DFT results

crystal & case & theory & remark & +1/-1 CTL referenced to the 4H-SiC VBM [eV] & +1/-1 defect level measured down from the conduction-band bottom of 4H-SiC [eV] & thermodynamic charge-state transition energy (+1/-1) measured from the valence band top of amorphous SiO$_2$ [eV] & E$_c$ − E(+1/-1), amorphous SiO$_2$ [eV] \\
\hline
a Si vacancy near the interface of SiO2 on 4H-SiC(11-20) & 0.7 Å into the 4H-SiC from interface 1, at a site bonded to 3 C + 1 O & hybrid DFT (HSE06) & one site in one model; the defect moves or rebonds away from this site; includes a wider rearrangement of the stack; its rebonding leaves an atom further out short of a bond; this method missed its lab check & 2.95 & 0.19 & 5.35 & 2.12 \\